{"compound": "Sr2CuO4", "space_group": "I4/mmm", "method": "r2SCAN", "product of resistivity and electron mean free path along the least favourable axis [×10⁻¹⁶ Ω m²]": 477}
{"compound": "V6Si5", "space_group": "Ibam", "method": "r2SCAN", "absorption cross section per particle volume (C_abs/V) for a small sphere immersed in water, 400 to 700 nm [μm²/μm³]": 14, "absorption cross section per particle volume (C_abs/V) for a small sphere immersed in water, 700 to 1350 nm [μm²/μm³]": 4.8}
{"compound": "La3Pt8Bi", "space_group": "R3m, no. 160", "method": "r2SCAN", "average net Bader charge per La atom [e]": 1.60, "average net Bader charge per Pt atom [e]": -0.64, "average net Bader charge per Bi atom [e]": 0.30}
{"compound": "Y2Ru5AlSi2", "space_group": "P4/mbm", "method": "r2SCAN", "R at λ = 450 nm [%]": 46, "R at λ = 550 nm [%]": 43, "R at λ = 633 nm [%]": 42, "R at λ = 650 nm [%]": 42}
{"compound": "Sr2Ca5Sn3N2", "space_group": "Cmmm, no. 65", "method": "r2SCAN", "absorption cross section per particle volume (C_abs/V) for a small sphere immersed in water, 400 to 700 nm [μm²/μm³]": 12, "absorption cross section per particle volume (C_abs/V) for a small sphere immersed in water, 700 to 1350 nm [μm²/μm³]": 3.3}
{"compound": "TlBa5I5", "space_group": "C2/m, no. 12", "method": "r2SCAN+rVV10", "DOS(E_F) (with SOC) [per eV per atom]": 0.26}
{"compound": "Li4AlTcO6", "space_group": "C2", "method": "r2SCAN", "NN Al–O separation [angstrom]": 1.90, "NN Tc–O separation [angstrom]": 1.91, "NN Li–O separation [angstrom]": 2.03}
{"compound": "Ca4Al2(CO3)(OH)12·5H2O", "space_group": "P1, no. 1", "method": "r2SCAN+SOC", "hole-band spin splitting [meV]": 0.00, "CB spin splitting [meV]": 0.00}